Relaxed structures from a DFT study of B at the coincidence interface of Cu(111) with Ti-terminated TiN(111)

They can include metastable forms and reference structures, such as a clean host or a free molecule. Learned potentials proposed many of the starting structures, and made any amorphous part.

A periodic cell (BCu84N27Ti36), relaxed in r2SCAN with the first 30 atoms held:
148
Lattice="7.5849 4.3791 0 -7.5849 4.3791 0 0 0 24.2582" pbc="T T T"
N 0.834 1.48 19.421
N -1.695 2.94 19.379
N 3.362 2.94 19.379
N -4.223 4.399 19.422
N 0.834 4.399 19.422
N 5.89 4.399 19.422
N -1.695 5.859 19.421
N 3.362 5.859 19.421
N 0.834 7.319 19.379
Ti -2.522 1.507 20.564
Ti 2.535 1.507 20.564
Ti -0.041 2.94 20.564
Ti 5.016 2.94 20.564
Ti -2.522 4.372 20.564
Ti 2.535 4.372 20.564
Ti 0.006 5.886 20.564
Ti 2.488 7.319 20.564
Ti 0.006 8.751 20.564
Cu -0.501 0.865 22.843
Cu -4.088 2.943 22.843
Cu -1.695 2.94 22.771
Cu 0.969 2.943 22.843
Cu 3.362 2.94 22.771
Cu -5.552 5.01 22.843
Cu -0.495 5.01 22.843
Cu 4.561 5.01 22.843
Cu -3.029 5.244 22.843
Cu 2.027 5.244 22.843
Cu -1.56 7.322 22.843
Cu 0.834 7.319 22.771
Cu -2.935 2.187 0.646
Cu -0.419 2.238 0.649
Cu 2.123 2.186 0.647
Cu -6.78 4.39 0.647
Cu -1.724 4.389 0.648
Cu 0.835 4.399 0.648
Cu 3.334 4.391 0.649
Cu -2.949 6.619 0.646
Cu -0.408 6.565 0.648
Cu 2.107 6.619 0.647
Cu -4.221 4.398 0.655
Cu 5.892 4.399 0.651
Cu -1.686 1.478 2.707
Cu 0.84 1.475 2.702
Cu -5.487 3.672 2.711
Cu -2.961 3.662 2.712
Cu -0.429 3.671 2.703
Cu 2.097 3.664 2.703
Cu 4.627 3.673 2.707
Cu -4.214 5.858 2.711
Cu -1.695 5.854 2.701
Cu 0.84 5.857 2.703
Cu 3.365 5.859 2.701
Cu -0.433 8.042 2.707
Cu -0.423 0.747 4.762
Cu -4.222 2.94 4.774
Cu -1.685 2.939 4.758
Cu 0.839 2.936 4.756
Cu 3.363 2.943 4.758
Cu -5.476 5.128 4.772
Cu -2.956 5.122 4.774
Cu -0.426 5.126 4.756
Cu 2.102 5.128 4.756
Cu 4.631 5.13 4.761
Cu -1.694 7.314 4.762
Cu 0.835 7.313 4.758
Cu -2.939 2.227 6.812
Cu -0.415 2.203 6.815
Cu 2.101 2.217 6.82
Cu -6.734 4.377 6.811
Cu -1.677 4.395 6.821
Cu 0.841 4.396 6.817
Cu 3.37 4.407 6.815
Cu 5.898 4.396 6.821
Cu -2.975 6.588 6.812
Cu -0.432 6.582 6.815
Cu 2.097 6.578 6.821
Cu -4.215 4.396 6.865
Cu 0.848 1.412 8.839
Cu -1.746 5.882 8.839
Cu 3.423 5.893 8.84
Cu -1.688 1.49 8.868
Cu -5.462 3.592 8.917
Cu -0.395 3.632 8.886
Cu -2.896 3.718 8.918
Cu 2.122 3.707 8.885
Cu 4.624 3.658 8.869
Cu 0.798 5.85 8.886
Cu -4.288 5.878 8.916
Cu -0.412 8.04 8.869
Cu -0.474 0.764 10.937
Cu 1.011 2.685 10.887
Cu -0.728 5.104 10.885
Cu 4.65 5.069 10.937
Cu 2.242 5.395 10.886
Cu -1.643 7.353 10.94
Cu -3.961 2.993 11.005
Cu -5.555 4.876 11.003
Cu -3.129 5.318 11.002
Cu -1.591 2.888 11.051
Cu 3.363 3.044 11.051
Cu 0.755 7.253 11.052
B 0.838 4.398 11.822
Ti -2.52 1.505 13.266
Ti 2.542 1.495 13.26
Ti -5.088 2.945 13.261
Ti 5.02 2.935 13.266
Ti -0.028 2.961 13.274
Ti -2.529 4.369 13.26
Ti 2.512 4.364 13.274
Ti 0.026 5.863 13.274
Ti 0.01 8.748 13.266
N -0.85 1.459 14.423
N -3.388 2.936 14.421
N 1.668 2.933 14.438
N -5.902 4.406 14.42
N -0.848 4.408 14.437
N 4.223 4.406 14.423
N -3.372 5.848 14.42
N 1.687 5.849 14.438
N -0.866 7.325 14.423
Ti 0.834 1.473 15.645
Ti -4.221 4.398 15.641
Ti 5.893 4.397 15.645
Ti -1.696 5.861 15.645
Ti 3.37 5.858 15.644
Ti -1.696 2.935 15.652
Ti 3.369 2.936 15.652
Ti 0.836 4.398 15.665
Ti 0.834 7.322 15.652
N -0.008 0.019 16.918
N -2.536 1.479 16.917
N 2.52 1.48 16.914
N -5.065 2.937 16.914
N -0.01 2.936 16.919
N 5.049 2.939 16.917
N -2.536 4.398 16.914
N 2.523 4.397 16.919
N -0.009 5.86 16.919
Ti -0.85 1.475 18.187
Ti -3.385 2.94 18.185
Ti 1.671 2.938 18.188
Ti -5.906 4.403 18.186
Ti -0.85 4.403 18.188
Ti 4.207 4.403 18.186
Ti -3.378 5.853 18.185
Ti 1.679 5.854 18.188
Ti -0.856 7.318 18.187

A periodic cell (BCu83N27Ti36), relaxed in r2SCAN with the first 30 atoms held:
147
Lattice="7.5849 4.3791 0 -7.5849 4.3791 0 0 0 24.2582" pbc="T T T"
N 0.834 1.48 19.421
N -1.695 2.94 19.379
N 3.362 2.94 19.379
N -4.223 4.399 19.422
N 0.834 4.399 19.422
N 5.89 4.399 19.422
N -1.695 5.859 19.421
N 3.362 5.859 19.421
N 0.834 7.319 19.379
Ti -2.522 1.507 20.564
Ti 2.535 1.507 20.564
Ti -0.041 2.94 20.564
Ti 5.016 2.94 20.564
Ti -2.522 4.372 20.564
Ti 2.535 4.372 20.564
Ti 0.006 5.886 20.564
Ti 2.488 7.319 20.564
Ti 0.006 8.751 20.564
Cu -0.501 0.865 22.843
Cu -4.088 2.943 22.843
Cu -1.695 2.94 22.771
Cu 0.969 2.943 22.843
Cu 3.362 2.94 22.771
Cu -5.552 5.01 22.843
Cu -0.495 5.01 22.843
Cu 4.561 5.01 22.843
Cu -3.029 5.244 22.843
Cu 2.027 5.244 22.843
Cu -1.56 7.322 22.843
Cu 0.834 7.319 22.771
Cu -2.935 2.187 0.659
Cu -0.42 2.239 0.66
Cu 2.12 2.187 0.659
Cu -6.778 4.39 0.661
Cu -4.221 4.399 0.663
Cu -1.722 4.391 0.66
Cu 0.835 4.399 0.663
Cu 3.335 4.391 0.66
Cu 5.892 4.399 0.663
Cu -2.949 6.617 0.66
Cu -0.407 6.567 0.66
Cu 2.107 6.617 0.661
Cu -1.686 1.479 2.73
Cu 0.836 1.477 2.724
Cu -5.486 3.672 2.731
Cu -2.961 3.662 2.73
Cu -0.43 3.673 2.73
Cu 2.096 3.664 2.729
Cu 4.628 3.672 2.729
Cu -4.216 5.857 2.728
Cu -1.692 5.856 2.724
Cu 0.841 5.858 2.731
Cu 3.365 5.856 2.724
Cu -0.432 8.043 2.731
Cu -0.422 0.747 4.799
Cu -4.222 2.934 4.8
Cu -1.691 2.939 4.793
Cu 0.836 2.94 4.794
Cu 3.366 2.939 4.79
Cu -5.482 5.128 4.796
Cu -2.956 5.124 4.794
Cu -0.426 5.132 4.799
Cu 2.102 5.127 4.797
Cu 4.635 5.128 4.793
Cu -1.691 7.316 4.797
Cu 0.838 7.318 4.797
Cu -2.957 2.215 6.858
Cu -0.425 2.201 6.858
Cu 2.101 2.216 6.853
Cu -6.729 4.394 6.873
Cu -4.217 4.394 6.87
Cu -1.679 4.401 6.858
Cu 0.84 4.402 6.87
Cu 3.379 4.399 6.853
Cu 5.903 4.398 6.87
Cu -2.955 6.58 6.854
Cu -0.426 6.602 6.873
Cu 2.094 6.578 6.873
Cu -1.738 1.498 8.915
Cu 0.844 1.477 8.926
Cu -0.411 3.613 8.915
Cu 4.651 3.623 8.915
Cu -2.908 3.704 8.917
Cu 2.136 3.704 8.916
Cu -4.26 5.865 8.915
Cu -1.685 5.858 8.926
Cu 3.369 5.856 8.926
Cu -5.443 3.613 8.963
Cu 0.777 5.855 8.964
Cu -0.393 8.105 8.963
Cu -0.606 1.15 11.045
Cu -3.773 2.899 11.047
Cu 1.017 2.978 10.98
Cu -0.682 4.757 11.046
Cu -5.592 5.004 10.994
Cu 4.584 4.958 10.977
Cu -3.073 5.263 10.98
Cu 2.059 5.292 10.996
Cu -1.522 7.277 10.996
Cu 3.37 2.941 11.067
Cu 0.841 7.318 11.074
B -1.689 2.93 11.53
Ti -2.51 1.52 13.249
Ti -0.056 2.937 13.249
Ti -2.511 4.352 13.247
Ti 0.01 5.886 13.247
Ti 2.488 7.316 13.248
Ti 0.01 8.745 13.247
Ti 2.536 1.505 13.262
Ti 5.02 2.935 13.262
Ti 2.539 4.37 13.262
N -0.845 1.469 14.42
N -3.388 2.937 14.421
N 1.673 2.938 14.416
N -5.902 4.406 14.411
N -0.845 4.405 14.42
N 4.21 4.402 14.415
N 1.684 5.848 14.411
N -3.375 5.85 14.415
N -0.859 7.315 14.411
Ti 0.837 1.478 15.635
Ti 3.365 2.938 15.644
Ti -4.222 4.399 15.634
Ti 0.838 4.398 15.634
Ti 5.892 4.396 15.635
Ti -1.694 5.859 15.634
Ti 3.363 5.856 15.635
Ti 0.836 7.317 15.639
Ti -1.692 2.938 15.651
N -0.008 0.019 16.909
N -2.536 1.478 16.91
N 2.521 1.479 16.911
N -5.065 2.938 16.909
N -0.007 2.938 16.911
N 5.049 2.938 16.911
N -2.537 4.398 16.911
N 2.52 4.398 16.911
N -0.008 5.858 16.909
Ti -0.849 1.475 18.184
Ti -3.385 2.939 18.184
Ti 1.671 2.939 18.183
Ti -5.906 4.402 18.182
Ti -0.849 4.403 18.183
Ti 4.207 4.403 18.183
Ti -3.378 5.854 18.184
Ti 1.679 5.854 18.182
Ti -0.857 7.318 18.182

A periodic cell (BCu83N27Ti36), relaxed in r2SCAN with the first 30 atoms held:
147
Lattice="7.5849 4.3791 0 -7.5849 4.3791 0 0 0 24.2582" pbc="T T T"
N 0.834 1.48 19.421
N -1.695 2.94 19.379
N 3.362 2.94 19.379
N -4.223 4.399 19.422
N 0.834 4.399 19.422
N 5.89 4.399 19.422
N -1.695 5.859 19.421
N 3.362 5.859 19.421
N 0.834 7.319 19.379
Ti -2.522 1.507 20.564
Ti 2.535 1.507 20.564
Ti -0.041 2.94 20.564
Ti 5.016 2.94 20.564
Ti -2.522 4.372 20.564
Ti 2.535 4.372 20.564
Ti 0.006 5.886 20.564
Ti 2.488 7.319 20.564
Ti 0.006 8.751 20.564
Cu -0.501 0.865 22.843
Cu -4.088 2.943 22.843
Cu -1.695 2.94 22.771
Cu 0.969 2.943 22.843
Cu 3.362 2.94 22.771
Cu -5.552 5.01 22.843
Cu -0.495 5.01 22.843
Cu 4.561 5.01 22.843
Cu -3.029 5.244 22.843
Cu 2.027 5.244 22.843
Cu -1.56 7.322 22.843
Cu 0.834 7.319 22.771
Cu -2.874 2.206 0.657
Cu 2.182 2.208 0.656
Cu -0.36 2.255 0.659
Cu -6.719 4.41 0.666
Cu -4.163 4.417 0.664
Cu -1.662 4.409 0.664
Cu 0.897 4.418 0.665
Cu 3.396 4.41 0.667
Cu 5.952 4.416 0.664
Cu -2.886 6.634 0.658
Cu -0.345 6.587 0.659
Cu 2.17 6.634 0.659
Cu -1.574 1.511 2.731
Cu 0.951 1.515 2.723
Cu -5.374 3.707 2.732
Cu -2.848 3.697 2.728
Cu -0.313 3.707 2.73
Cu 2.213 3.699 2.736
Cu 4.744 3.705 2.733
Cu -4.101 5.895 2.726
Cu -1.574 5.89 2.725
Cu 0.959 5.893 2.735
Cu 3.48 5.89 2.728
Cu -0.315 8.076 2.734
Cu -0.258 0.798 4.795
Cu -4.054 2.987 4.794
Cu -1.522 2.991 4.785
Cu 1.009 2.993 4.799
Cu 3.54 2.99 4.8
Cu -5.316 5.184 4.793
Cu -2.787 5.178 4.785
Cu -0.249 5.181 4.805
Cu 2.275 5.174 4.811
Cu 4.795 5.173 4.806
Cu -1.514 7.365 4.799
Cu 1.009 7.37 4.806
Cu -2.729 2.281 6.845
Cu -0.202 2.273 6.842
Cu -1.47 4.473 6.847
Cu 2.337 2.292 6.866
Cu 3.584 4.449 6.905
Cu -6.52 4.471 6.868
Cu -4 4.465 6.851
Cu 1.07 4.466 6.895
Cu 6.117 4.462 6.871
Cu -2.713 6.645 6.853
Cu 2.327 6.644 6.87
Cu -0.187 6.665 6.888
Cu -1.41 1.576 8.91
Cu 1.141 1.596 8.896
Cu -5.204 3.707 8.913
Cu -0.198 3.724 8.879
Cu 4.906 3.688 8.93
Cu -2.682 3.788 8.918
Cu -3.926 5.946 8.9
Cu 3.695 5.946 8.909
Cu -1.354 5.943 8.953
Cu 1.114 5.939 8.998
Cu -0.133 8.182 8.97
Cu 2.318 3.77 9.063
Cu -5.142 5.146 10.905
Cu 5.104 5.069 10.938
Cu 0.032 1.19 11.029
Cu -1.452 3.087 11.048
Cu -3.791 3.165 11.041
Cu 0.529 4.478 11.049
Cu -2.554 5.403 11.003
Cu 2.683 5.47 11.041
Cu -1.235 7.412 11.05
Cu 3.573 3.044 11.067
Cu 1.137 7.393 11.061
B 1.546 2.699 11.459
Ti 2.461 4.326 13.242
Ti -0.046 5.875 13.201
Ti -0.037 8.731 13.249
Ti -2.566 1.507 13.25
Ti 2.486 1.514 13.267
Ti -0.004 2.922 13.25
Ti 5.021 2.926 13.268
Ti -2.557 4.363 13.274
Ti 2.488 7.296 13.267
N -0.873 1.461 14.402
N -3.411 2.931 14.432
N -5.935 4.393 14.403
N -0.869 4.399 14.397
N 4.177 4.397 14.396
N -3.397 5.848 14.414
N 1.644 5.838 14.396
N -0.879 7.305 14.425
N 1.647 2.926 14.476
Ti 0.807 1.461 15.644
Ti -1.709 2.93 15.637
Ti -4.245 4.396 15.637
Ti 0.805 4.402 15.634
Ti 5.867 4.398 15.63
Ti -1.711 5.848 15.632
Ti 3.342 5.846 15.631
Ti 0.816 7.31 15.633
Ti 3.355 2.934 15.652
N -2.55 1.475 16.907
N 2.507 1.475 16.913
N -5.08 2.933 16.909
N -0.023 2.935 16.912
N 5.037 2.935 16.913
N -2.548 4.393 16.91
N 2.505 4.394 16.91
N 7.561 4.39 16.911
N -0.021 5.854 16.91
Ti -0.856 1.473 18.184
Ti -3.391 2.936 18.179
Ti 1.666 2.937 18.181
Ti -5.911 4.4 18.185
Ti -0.855 4.4 18.185
Ti 4.202 4.402 18.184
Ti -3.383 5.852 18.186
Ti 1.673 5.852 18.184
Ti -0.863 7.316 18.177

A periodic cell (BCu84N27Ti36), relaxed in r2SCAN with the first 30 atoms held:
148
Lattice="7.5849 4.3791 0 -7.5849 4.3791 0 0 0 24.2582" pbc="T T T"
N 0.834 1.48 19.421
N -1.695 2.94 19.379
N 3.362 2.94 19.379
N -4.223 4.399 19.422
N 0.834 4.399 19.422
N 5.89 4.399 19.422
N -1.695 5.859 19.421
N 3.362 5.859 19.421
N 0.834 7.319 19.379
Ti -2.522 1.507 20.564
Ti 2.535 1.507 20.564
Ti -0.041 2.94 20.564
Ti 5.016 2.94 20.564
Ti -2.522 4.372 20.564
Ti 2.535 4.372 20.564
Ti 0.006 5.886 20.564
Ti 2.488 7.319 20.564
Ti 0.006 8.751 20.564
Cu -0.501 0.865 22.843
Cu -4.088 2.943 22.843
Cu -1.695 2.94 22.771
Cu 0.969 2.943 22.843
Cu 3.362 2.94 22.771
Cu -5.552 5.01 22.843
Cu -0.495 5.01 22.843
Cu 4.561 5.01 22.843
Cu -3.029 5.244 22.843
Cu 2.027 5.244 22.843
Cu -1.56 7.322 22.843
Cu 0.834 7.319 22.771
Cu -6.814 4.323 0.647
Cu -1.756 4.32 0.646
Cu -2.975 2.118 0.651
Cu 2.084 2.121 0.655
Cu -0.457 2.172 0.66
Cu -4.256 4.336 0.658
Cu 0.803 4.331 0.658
Cu 3.3 4.321 0.651
Cu 5.857 4.332 0.655
Cu -2.983 6.55 0.66
Cu -0.443 6.498 0.653
Cu 2.073 6.552 0.659
Cu -1.76 1.349 2.715
Cu 0.769 1.355 2.713
Cu -3.027 3.539 2.709
Cu -0.493 3.546 2.72
Cu 2.033 3.537 2.728
Cu 4.562 3.545 2.722
Cu -5.553 3.554 2.717
Cu -4.282 5.738 2.721
Cu -1.752 5.726 2.711
Cu 0.78 5.728 2.718
Cu 3.296 5.727 2.714
Cu -0.497 7.917 2.711
Cu -0.528 0.564 4.765
Cu -4.316 2.757 4.768
Cu -1.791 2.752 4.76
Cu 0.741 2.759 4.796
Cu 3.271 2.757 4.798
Cu -3.047 4.95 4.768
Cu -0.506 4.939 4.785
Cu 2.012 4.935 4.8
Cu 4.526 4.933 4.787
Cu -5.58 4.959 4.778
Cu -1.781 7.13 4.775
Cu 0.746 7.13 4.759
Cu -3.086 1.954 6.817
Cu -0.561 1.96 6.822
Cu -6.871 4.144 6.796
Cu -4.343 4.175 6.817
Cu -1.8 4.152 6.802
Cu 5.769 4.155 6.848
Cu 1.978 6.346 6.83
Cu -3.067 6.359 6.844
Cu -0.538 6.351 6.829
Cu 1.972 1.996 6.876
Cu 3.236 4.129 6.908
Cu 0.738 4.152 6.911
Cu 0.688 1.117 8.821
Cu -3.095 3.373 8.818
Cu -1.819 5.526 8.846
Cu -1.873 1.192 8.916
Cu -0.585 3.318 8.877
Cu -5.627 3.382 8.864
Cu -4.365 5.618 8.867
Cu 0.631 5.609 8.925
Cu 3.172 5.557 8.876
Cu -0.583 7.759 8.911
Cu 4.527 3.38 8.985
Cu 1.884 3.364 9.29
Cu -3.078 4.767 10.847
Cu -4.333 2.713 10.88
Cu 0.282 1.899 11.011
Cu -1.989 2.56 11.027
Cu -5.465 4.84 10.97
Cu -1.557 6.539 11.046
Cu 3.479 2.566 11.091
Cu -0.46 4.385 11.055
Cu 6.32 4.492 11.061
Cu 4.057 4.846 11.073
Cu 1.731 5.265 11.051
Cu 0.685 7.373 11.057
B 1.587 3.287 11.536
Ti 0.031 0.052 13.248
Ti -5.081 2.969 13.246
Ti -2.49 4.424 13.235
Ti 0.008 5.899 13.245
Ti -2.51 1.493 13.277
Ti 2.493 1.555 13.257
Ti 0.018 2.989 13.295
Ti 5.055 2.997 13.255
Ti 2.551 4.39 13.302
N -0.834 1.499 14.423
N -3.371 2.966 14.392
N -5.892 4.429 14.42
N -0.839 4.44 14.428
N 4.234 4.422 14.449
N -3.369 5.884 14.39
N 1.689 5.881 14.415
N -0.836 7.35 14.411
N 1.683 2.966 14.49
Ti -1.689 2.964 15.642
Ti -4.207 4.419 15.621
Ti 5.907 4.42 15.645
Ti -1.686 5.879 15.63
Ti 3.373 5.883 15.639
Ti 0.85 7.337 15.639
Ti 0.841 1.492 15.656
Ti 3.384 2.956 15.66
Ti 0.839 4.433 15.655
N 0 0.03 16.919
N -2.529 1.495 16.914
N 2.529 1.49 16.914
N -5.057 2.955 16.909
N -0.005 2.953 16.918
N 5.057 2.952 16.917
N -2.532 4.414 16.907
N 2.528 4.414 16.919
N -0.005 5.877 16.916
Ti -0.848 1.481 18.189
Ti -3.383 2.946 18.181
Ti 1.674 2.945 18.188
Ti -5.902 4.408 18.184
Ti -0.848 4.409 18.185
Ti 4.21 4.41 18.187
Ti -3.375 5.858 18.186
Ti 1.682 5.861 18.188
Ti -0.854 7.324 18.182

A periodic cell (BCu84N27Ti36), relaxed in r2SCAN with the first 30 atoms held:
148
Lattice="7.5849 4.3791 0 -7.5849 4.3791 0 0 0 24.2582" pbc="T T T"
N 0.834 1.48 19.421
N -1.695 2.94 19.379
N 3.362 2.94 19.379
N -4.223 4.399 19.422
N 0.834 4.399 19.422
N 5.89 4.399 19.422
N -1.695 5.859 19.421
N 3.362 5.859 19.421
N 0.834 7.319 19.379
Ti -2.522 1.507 20.564
Ti 2.535 1.507 20.564
Ti -0.041 2.94 20.564
Ti 5.016 2.94 20.564
Ti -2.522 4.372 20.564
Ti 2.535 4.372 20.564
Ti 0.006 5.886 20.564
Ti 2.488 7.319 20.564
Ti 0.006 8.751 20.564
Cu -0.501 0.865 22.843
Cu -4.088 2.943 22.843
Cu -1.695 2.94 22.771
Cu 0.969 2.943 22.843
Cu 3.362 2.94 22.771
Cu -5.552 5.01 22.843
Cu -0.495 5.01 22.843
Cu 4.561 5.01 22.843
Cu -3.029 5.244 22.843
Cu 2.027 5.244 22.843
Cu -1.56 7.322 22.843
Cu 0.834 7.319 22.771
Cu -2.935 2.185 0.651
Cu -0.419 2.238 0.654
Cu 2.119 2.187 0.654
Cu -6.779 4.393 0.655
Cu -4.221 4.399 0.657
Cu -1.722 4.389 0.652
Cu 0.834 4.4 0.657
Cu 3.332 4.39 0.652
Cu 5.891 4.398 0.657
Cu -2.951 6.618 0.651
Cu -0.407 6.568 0.651
Cu 2.108 6.619 0.652
Cu -1.686 1.476 2.717
Cu 0.835 1.478 2.721
Cu -5.487 3.676 2.719
Cu -2.956 3.66 2.716
Cu -0.428 3.671 2.718
Cu 2.092 3.663 2.719
Cu 4.619 3.67 2.716
Cu -4.22 5.856 2.718
Cu -1.693 5.857 2.701
Cu 0.841 5.865 2.716
Cu 3.363 5.856 2.705
Cu -0.434 8.047 2.719
Cu -0.423 0.749 4.795
Cu -4.219 2.937 4.767
Cu -1.681 2.93 4.779
Cu 0.833 2.934 4.797
Cu 3.35 2.934 4.781
Cu -5.486 5.133 4.796
Cu -2.954 5.124 4.764
Cu -0.425 5.132 4.763
Cu 2.099 5.13 4.768
Cu 4.628 5.126 4.767
Cu -1.697 7.317 4.764
Cu 0.838 7.334 4.779
Cu -2.956 2.209 6.821
Cu -4.215 4.395 6.831
Cu -1.677 4.388 6.81
Cu 0.841 4.403 6.832
Cu 3.367 4.401 6.822
Cu 5.89 4.398 6.831
Cu -2.969 6.583 6.811
Cu -0.422 6.604 6.81
Cu 2.104 6.588 6.822
Cu -0.414 2.187 6.894
Cu 2.076 2.21 6.897
Cu -6.734 4.423 6.895
Cu -1.689 5.857 8.813
Cu -1.756 1.493 8.903
Cu -5.461 3.605 8.902
Cu 4.622 3.634 8.874
Cu -2.92 3.676 8.873
Cu -0.39 3.658 8.877
Cu 2.148 3.719 8.905
Cu -4.243 5.834 8.879
Cu 0.815 5.885 8.873
Cu 3.367 5.859 8.892
Cu -0.436 8.081 8.879
Cu 0.838 1.477 9.263
Cu -2.873 5.132 10.903
Cu -0.466 5.188 10.902
Cu -1.722 7.243 10.905
Cu -0.902 0.713 11.024
Cu 3.316 2.698 11.044
Cu -3.796 2.804 11.024
Cu -1.458 3.009 11.041
Cu 1.049 3.359 11.024
Cu -5.216 4.735 11.022
Cu 4.303 4.826 11.024
Cu 2.007 5.558 11.024
Cu 0.661 7.481 11.043
B 0.835 1.474 11.66
Ti 2.502 7.308 13.25
Ti -2.533 1.499 13.251
Ti 2.497 1.515 13.278
Ti -0.028 2.897 13.277
Ti 5.021 2.945 13.254
Ti -7.547 4.398 13.278
Ti -2.527 4.367 13.254
Ti 2.539 4.383 13.251
Ti 0.014 5.878 13.253
N -0.85 1.462 14.439
N -3.388 2.938 14.416
N 1.665 2.945 14.439
N -5.894 4.405 14.439
N -0.85 4.41 14.407
N 4.212 4.405 14.416
N 1.682 5.848 14.416
N -3.368 5.85 14.408
N -0.861 7.31 14.409
Ti -1.696 2.943 15.648
Ti 3.37 2.94 15.648
Ti -4.214 4.398 15.638
Ti 0.831 4.404 15.638
Ti 5.889 4.392 15.638
Ti -1.692 5.857 15.633
Ti 3.364 5.857 15.635
Ti 0.834 7.312 15.648
Ti 0.836 1.478 15.665
N -0.009 0.016 16.918
N -2.536 1.478 16.911
N 2.524 1.48 16.917
N -5.065 2.939 16.911
N -0.011 2.941 16.917
N 5.049 2.937 16.913
N -2.536 4.399 16.913
N 2.519 4.398 16.911
N -0.009 5.858 16.913
Ti -0.851 1.474 18.187
Ti -3.385 2.938 18.183
Ti 1.672 2.94 18.186
Ti -5.905 4.402 18.187
Ti -0.85 4.403 18.185
Ti 4.207 4.403 18.183
Ti -3.378 5.854 18.184
Ti 1.679 5.854 18.184
Ti -0.857 7.318 18.184

A slab (Cu83N27Ti36, net moment 5.6 μB), relaxed in r2SCAN with the first 30 atoms held:
146
Lattice="7.5849 4.3791 0 -7.5849 4.3791 0 0 0 34.93" pbc="T T F"
N -1.696 2.94 12.617
N 3.361 2.94 12.617
N 0.833 7.319 12.617
N 0.833 1.48 12.66
N -4.224 4.4 12.66
N 0.833 4.4 12.66
N 5.889 4.399 12.66
N -1.695 5.859 12.66
N 3.361 5.859 12.66
Ti -2.523 1.507 13.802
Ti 2.534 1.507 13.802
Ti -0.041 2.94 13.802
Ti 5.015 2.94 13.802
Ti -2.523 4.372 13.802
Ti 2.534 4.372 13.802
Ti 0.006 5.886 13.802
Ti 2.487 7.319 13.802
Ti 0.006 8.752 13.802
Cu -1.696 2.94 16.009
Cu 3.361 2.94 16.009
Cu 0.833 7.319 16.009
Cu -0.502 0.865 16.082
Cu -4.089 2.943 16.082
Cu 0.968 2.943 16.082
Cu -5.553 5.011 16.082
Cu -0.496 5.011 16.082
Cu 4.561 5.011 16.082
Cu -3.03 5.245 16.082
Cu 2.027 5.245 16.082
Cu -1.56 7.322 16.082
Ti -0.009 0.02 6.502
Ti -2.538 1.48 6.502
Ti 2.519 1.48 6.502
Ti -5.066 2.939 6.502
Ti -0.01 2.939 6.502
Ti 5.047 2.94 6.502
Ti -2.538 4.399 6.502
Ti 2.519 4.399 6.502
Ti -0.009 5.859 6.502
N -0.853 1.48 7.655
N -3.381 2.939 7.655
N 1.676 2.939 7.655
N -5.909 4.399 7.655
N -0.852 4.399 7.655
N 4.204 4.399 7.655
N -3.381 5.859 7.655
N 1.676 5.859 7.655
N -0.852 7.319 7.655
Ti 0.833 1.48 8.877
Ti -1.695 2.939 8.881
Ti 3.361 2.939 8.881
Ti -4.223 4.399 8.877
Ti 0.833 4.399 8.877
Ti 5.89 4.399 8.877
Ti -1.695 5.859 8.877
Ti 3.361 5.859 8.877
Ti 0.833 7.319 8.881
N -0.01 0.02 10.149
N -2.538 1.48 10.149
N 2.519 1.48 10.149
N -5.067 2.94 10.149
N -0.01 2.94 10.149
N 5.046 2.94 10.149
N -2.538 4.399 10.149
N 2.519 4.399 10.149
N -0.009 5.86 10.149
Ti -0.85 1.476 11.424
Ti -3.386 2.94 11.424
Ti 1.671 2.94 11.424
Ti -5.907 4.404 11.424
Ti -0.85 4.404 11.424
Ti 4.206 4.404 11.424
Ti -3.379 5.855 11.424
Ti 1.678 5.855 11.424
Ti -0.858 7.319 11.424
Cu -2.937 2.189 18.154
Cu -0.422 2.24 18.157
Cu 2.119 2.189 18.155
Cu -6.78 4.393 18.154
Cu -4.222 4.4 18.157
Cu -1.723 4.392 18.158
Cu 0.833 4.4 18.161
Cu 3.332 4.391 18.153
Cu 5.891 4.401 18.157
Cu -2.949 6.618 18.154
Cu -0.409 6.568 18.154
Cu 2.106 6.618 18.153
Cu -1.691 1.482 20.226
Cu 0.835 1.48 20.219
Cu -5.489 3.674 20.218
Cu -2.963 3.664 20.226
Cu -0.433 3.674 20.229
Cu 2.094 3.664 20.226
Cu 4.623 3.675 20.219
Cu -4.216 5.859 20.219
Cu -1.693 5.859 20.219
Cu 0.837 5.861 20.225
Cu 3.36 5.857 20.212
Cu -0.435 8.046 20.219
Cu -0.429 0.754 22.284
Cu -4.227 2.935 22.284
Cu -1.695 2.941 22.293
Cu 0.833 2.939 22.293
Cu 3.366 2.937 22.284
Cu -5.482 5.13 22.283
Cu -2.955 5.129 22.284
Cu -0.431 5.131 22.293
Cu 2.096 5.128 22.284
Cu 4.62 5.13 22.283
Cu -1.693 7.324 22.284
Cu 0.832 7.325 22.284
Cu -2.951 2.215 24.349
Cu 2.097 2.215 24.348
Cu -6.748 4.412 24.347
Cu -4.21 4.398 24.346
Cu 3.357 4.398 24.347
Cu 5.894 4.413 24.346
Cu -2.946 6.586 24.347
Cu -0.427 6.587 24.348
Cu 2.094 6.585 24.347
Cu -0.427 2.231 24.367
Cu -1.675 4.392 24.366
Cu 0.822 4.394 24.365
Cu -1.676 1.508 26.395
Cu 0.826 1.506 26.393
Cu -5.481 3.673 26.393
Cu -2.927 3.674 26.395
Cu 2.075 3.674 26.394
Cu 4.632 3.673 26.393
Cu -1.676 5.839 26.393
Cu 0.825 5.84 26.394
Cu -4.218 5.864 26.396
Cu 3.368 5.862 26.396
Cu -0.425 8.052 26.396
Cu -0.427 0.761 28.421
Cu -4.212 2.948 28.425
Cu 3.357 2.949 28.424
Cu -1.668 2.956 28.395
Cu 0.812 2.956 28.389
Cu -5.492 5.135 28.423
Cu -2.949 5.129 28.421
Cu -0.427 5.104 28.39
Cu 2.095 5.128 28.422
Cu 4.639 5.136 28.425
Cu -1.693 7.313 28.423
Cu 0.839 7.312 28.424
